With GGA-PBE, we obtain for the manganese iron silicide Mn3Fe2Si3 (P63/mcm, No. 193) a largest atomic moment of 2.07 μB, a magnetisation of 0.00 T, a size of the spin polarisation at Fermi level of 0.0 % and a lead of parallel spins over the best other order of -8 meV per magnetic atom.
With r²SCAN+U, we obtain for the cesium nickel fluoride Cs3NiF5 (P4/mmm, No. 123) a largest atomic moment of 1.74 μB, a magnetisation of 0.00 T and a lead of parallel spins over the best other order of -36 meV per magnetic atom.